formula  system  method  remark  ⟨d⟩ of the stretching bonds [Å]
hexagonal La2O3(0001) hydroxylated to 10.0 OH groups per nm²  band of the O-H stretch of weakly hydrogen-bonded OH bonded to three La (the lower in wavenumber of 2 such; one mode per cell) at the reacting site before the step O-H* + MoO2Cl2 → O-MoO2Cl* + HCl, supercell cross-section 1.2 nm²  rev-vdW-DF2  one of several forms of this termination  0.977
aminated monoclinic HfO2(001) covered with bridging NH2 (3.8 per nm²) and bridging OH (3.8 per nm²)  band of the antisymmetric Hf-O stretch of OH bonded to two Hf (mixed with the antisymmetric Hf-N stretch of NH bonded to three Hf; one mode per cell) at the reacting site after the step N-H* + HfCl4 → N-HfCl3* + HCl, supercell cross-section 1.1 nm²  rev-vdW-DF2  the product may have lower forms  2.078